Computed values

Within r²SCAN, AuAsO2 [P21/m] (+1.6% biaxial strain parallel to (001)) (remark: doubtful: this method may have relaxed the cell to another structure than the given one) is found to have a lowest Γ-point phonon frequency excluding acoustic modes (imaginary reported as negative) of 65.58 cm^-1 and an average high-frequency dielectric constant of 6.199.

NbAl [P21/m] was studied in LDA, where its calculated electronic band gap equals 0.00 eV.

Ca2La4CoNi3 [Cm] was studied in r2SCAN+SOC, where its volume equals 26.5 Å^3/atom.

HfNb3P2 [I4mm] was studied in GGA-PBEsol, where its lowest Γ-point phonon frequency excluding acoustic modes (imaginary reported as negative) equals 106.4 cm^-1.